Calculated properties

Formula; Space group; Case; Functional; CQ(³³S) [MHz]; Spin-up minus spin-down electron count in the atom's Voronoi cell [electrons]
diamond cubic Si; Fd-3m; pair made of a substitutional Pt atom and a substitutional S atom (PtSi–SSi), charge +1, spin 1/2, about C1 symmetry, nucleus: S with 3 Si at 2.33 Å and 1 Pt at 2.45 Å, part of the defect, 2.45 Å from the atom with the most spin; DD-PBE0 on HSE06 geometries; 15.5; 0.022
monoclinic HfO2; P21/c; pair made of a substitutional S impurity at the O site and a substitutional S impurity at the O site (SO–SO), charge -1, spin 1/2, on the O site with 3 Hf at a mean 2.08 Å and the O site with 3 Hf at a mean 2.08 Å, about C1 symmetry, nucleus: S with 4 Hf at 2.40 to 3.09 Å and 1 O at 2.72 Å, part of the defect, 2.41 Å from the atom with the most spin; PBEsol on HSE06 geometries; -6.83; 0.015
3C-GaP; -; pair made of a substitutional S impurity at the P site and a vacant Ga site (SP–VGa), charge -1, spin 1/2, about Cs symmetry, nucleus: S with 3 Ga at 2.34 to 2.35 Å, part of the defect, 3.77 Å from the atom with the most spin; PBEsol on HSE06 geometries; 17.8; 0.006